Simulation summary

When BaYB2O6 (space group R-3) (fixed BaScB2O6 cell) is calculated with DFT (PBEsol), the density of states within about 0.2 eV of the Fermi level is 0.794 states/eV per atom.
We ran PET-OMat-S+D3(BJ) (machine-learned potential) on iodyl fluoride (space group Cc) (remark: without LO-TO splitting) and found that its highest zone-center phonon frequency is 853 cm⁻¹.
We ran rVV10 on RuSF (space group P3m1) (remark: without LO-TO splitting) and found that its highest zone-center phonon frequency is 386 cm⁻¹.
We ran DFT (PBEsol) on CaAuP (space group Amm2) and found that its density of states within about 0.4 eV of the Fermi level is 0.254 states/eV per atom and its highest zone-centre vibration of the computed cell is 347.4 cm⁻¹.
We ran DFT (r2SCAN) on RuTi3CN (space group Amm2) (on the lattice of HfTi3CN) and found that its mean distance to the nearest neighbour is 2.061 Å and its mean distance from the Ru site to its 3 nearest neighbours is 2.285 Å.
When ditungsten nitride (space group Pmmn) is calculated with DFT (r2SCAN), the density of states within about 0.2 eV of the Fermi level is 0.311 states/eV per atom, the Drude plasma energy (mean over directions) is 4.416 eV and the resistivity times mean free path, ρλ (mean over directions) is 14.25 10⁻¹⁶ Ω m².
When HfZrNbTe6 (space group P3m1) is calculated with DFT (LDA), the formation energy is -0.70 eV per atom.
We ran DFT (r2SCAN) on rock-salt scandium nitride and found that its shear modulus (Hill average) is 168.4 GPa, its Young's modulus (Hill average) is 400.0 GPa, its elastic constant C11 is 419.1 GPa, its elastic constant C12 is 110.1 GPa and its elastic constant C44 is 178.5 GPa.